Simulation summary

1. AlC<sub>3</sub>Ti<sub>4</sub> [P6<sub>3</sub>/mmc, No. 194], Ag in dilute solid solution: r²SCAN ΔH<sub>sol</sub>(Ag) 0.95 eV, Ag solution enthalpy at saturation 0.95 eV, ΔV<sub>rel</sub>(Ag) 1.8 Å3
2. Co3Al2B2 [Cmmm], (111) surface: r²SCAN surface energy per unit area 1.77 J/m2
3. SmMoO4Cl [C2/m]: r2SCAN+rVV10 volume per atom 17.9 Å³/atom
4. Ag<sub>24</sub>BrF<sub>7</sub>S<sub>8</sub> [R3, No. 146]: HSE calculated smallest direct gap 1.76 eV